Calculated properties

adsorbate-free Co (0001) facet, surface Co atom (bonded to 9 Co, and to Br and Hf of the adsorbate; 0.1 Å above the adsorbate-free surface's top heavy atom; one of 2 alike) beside intact adsorbed HfBr4, coverage 1.19 per nm² by RPBE ΔSCF on r²SCAN+rVV10 geometries (remark: its lab check passed, but had no case like this; about the mean of a spin-split line) → ΔEB(Co 2p3/2) relative to the substrate line -0.17 eV